Simulation summary

With r2SCAN+rVV10, we obtain for a C atom (in C6H18HfN3; bonded to 3 H and N; C-N 1.45 Å) of reacted HfCp(NMe2)3 (split into C6H18HfN3 (on Si and Ti) and C5H5 (on Ti)) on bare C54-TiSi2(001) (coverage 0.64 per nm²) (remark: the thin slab distorts; the surface is metastable, as it has a lower form; other products may be lower) a C-H bond length (min) of 1.10 Å, a maximum bond distance r_max(C–H) of 1.11 Å and a height above the topmost non-hydrogen atom of the adsorbate-free surface of 4.9 Å.